[r²SCAN] Hf2Pd4Pt9 in Cmmm: V/N = 15.7 Å³/atom
[r²SCAN] hexagonal ScCuSb in P-6m2, No. 187: ΔEf = -0.68 eV/atom
[r²SCAN] rhombohedral Sr3Pd3AlH12 in R-3m, No. 166: ΔEf = -0.41 eV/atom
[HSE06] Mg3CdS4 in P-43m: calculated band gap = 3.77 eV
[r²SCAN+rVV10] delafossite CuGaO2 in R-3m, (01-12) surface: IE (semilocal DFT) = 5.11 eV, semilocal EA = 3.79 eV
[r²SCAN+U+rVV10] Ca5Mg4V6O24 in I4122: bulk modulus B0 = 106 GPa
[r²SCAN] orthorhombic ZrSiSb in Pnma, No. 62: ΔEf = -0.59 eV/atom
[r²SCAN+rVV10] rhombohedral Mg8Hg7RhSe8S8 in R3m, No. 160: bulk modulus B0 = 56 GPa
[r²SCAN+rVV10] tetragonal La2ReO5 in I4/m, No. 87, (2 1 1)-oriented surface: γ_surf = 1.22 J m-2
[r²SCAN] tetragonal RbBa4O4 in I4/m, No. 87: ΔEf = -2.34 eV/atom
[the study of adsorption in BEEF-vdW (on RPBE's structures)] tetragonal Zr2AgH3 in P4/nmm, No. 129, (0 0 1)-oriented surface: standard deviation of the hydrogen adsorption energy over the BEEF-vdW ensemble = 0.10 eV, standard deviation of the nitrogen adsorption energy over the BEEF-vdW ensemble = 0.36 eV, BEEF-vdW ensemble standard deviation of E_ads(H) − E_ads(N) = 0.27 eV
[r²SCAN] HfTa2Co2CuInSn2 in P3m1: rigidity modulus = 85.6 GPa, E-modulus = 217 GPa